DFT results

When SiH3CH3* → SiH2CH3* + H* on Cl-precovered, Si-terminated TaSi2(10-12) (9.2 Cl/nm²) (1.53 nm² of surface per periodic cell) is calculated with optB88-vdW//rev-vdW-DF2 (remark: the same calculation in rev-vdW-DF2 missed its lab check on clean surfaces' barriers; the surface itself rearranges; the layer has a lower arrangement that the search missed; the layer rearranges into a higher form than its reference, and a lower one may exist; may include a further rebuilding of the surface; the layer is metastable), the Ea from the adsorbed reactant is 1.09 eV.
We ran r2SCAN+rVV10//rev-vdW-DF2 on the dissociation of Al(N(CH3)2)2(Cp)* into Al(N(CH3)2)(Cp)* and N(CH3)2* on Al/Ru-terminated RuAl(110) (remark: the same calculation in rev-vdW-DF2 missed its lab check; an adsorbate's ring lies on the surface, and has nearly left its metal; the slab's lower magnetic state isn't used) and found that its Ea from the adsorbed reactant is 1.33 eV.
When SiH4(ads) → SiH3(ads) + H(ads) on Si-terminated PtSi(011), axes b < a < c, at an F precoverage of 5.7 nm⁻² (1.58 nm² of surface per periodic cell) is calculated with optB88-vdW//rev-vdW-DF2 (remark: the same calculation in rev-vdW-DF2 missed its lab check on clean surfaces' barriers; the surface itself rearranges; the layer rearranges into a lower form than its reference; it may split as it lands; the layer has a lower arrangement that the search missed; counts from the reactant's rearranged layer), the Ea from the adsorbed reactant is 0.60 eV.
We ran optB88-vdW//rev-vdW-DF2 on hfac ligand transfer from BHOC(CF3)(CHC(CF3)(O))* to the Rh(100) surface to give BH* (hfac: hexafluoroacetylacetonate) (remark: the same calculation in rev-vdW-DF2 missed its lab check; further bonds break past the saddle) and found that its Ea from the adsorbed reactant is 0.75 eV.